PBE+D3(BJ) run on Ga3As2Sb in No. 8, neutral As on the Sb site (As_Sb), 30-atom cell finished: calculated energy gap between occupied and unoccupied states = 0.000 eV
r²SCAN run on ordered In0.5Ga0.5As0.5Sb0.5 in No. 156, neutral Sb on the Ga site (Sb_Ga), 36-atom cell finished: calculated energy gap between occupied and unoccupied states = 0.000 eV
HSE06@PBE run on ordered Sn0.5Si0.5O2 in No. 20, neutral Sn monovacancy (V_Sn), 24-atom cell finished: calculated energy gap between occupied and unoccupied states = 2.309 eV, total spin moment per cell = 4 μ_B, largest on-site spin moment = 0.486 μ_B
r2SCAN+rVV10 run on ordered Si0.5Ge0.5 in No. 8, Ge-site Bi (Bi_Ge) (site 4 of 5), 6.67% Bi finished: calculated energy gap between occupied and unoccupied states = 0.000 eV